Simulation summary

Q: What does r²SCAN give for an O vacancy with added NH near the interface of SiO2 on the polar faces of 4H-SiC (model 3) (0.8 Å into the amorphous SiO2 from interface 1, the Si face, (0001), of 4H-SiC against SiO2) (remark: one site in one model; one charge is only metastable; the passivant doesn't stay bonded at the defect; includes a wider rearrangement of the stack; its rebonding leaves an atom further out short of a bond; the same calculation in HSE06 missed its lab check)?
A: The position of the +2/+1 charge transition level relative to the valence-band maximum of 4H-SiC is -0.60 eV and the position of the +2/0 charge transition level relative to the valence-band maximum of 4H-SiC is -0.83 eV.